| Compound | Symmetry | Method | Vibrational contribution to the free energy at 50 K [meV atom⁻¹] | Vibrational contribution to the free energy at 100 K [meV atom⁻¹] | Vibrational contribution to the free energy at 200 K [meV atom⁻¹] | Vibrational contribution to the free energy at 298 K [meV atom⁻¹] | Vibrational contribution to the free energy at 600 K [meV atom⁻¹] | Vibrational contribution to the free energy at 1000 K [meV atom⁻¹] |
|---|---|---|---|---|---|---|---|---|
| PdIrF6 | R-3 | DFT (r2SCAN) | 52 | 49 | 36 | 14 | -92 | -290 |